Calculated properties

Within r²SCAN, Y2IrSi in Amm2 is found to have a longest Ir bond length in the first coordination shell of 2.466 Å.

CoIrGe2 in Pmn21 (uniaxially strained by -2% along [010]) was studied in r²SCAN, where its longest Ir bond length in the first coordination shell equals 3.150 Å and its average lateral strain equals 1.050 %.

TiIr in Cmmm (-0.75% biaxial strain in the (001) plane) was studied in r²SCAN, where its longest Ir bond length in the first coordination shell equals 3.061 Å and its (001) out-of-plane strain equals 0.487 %.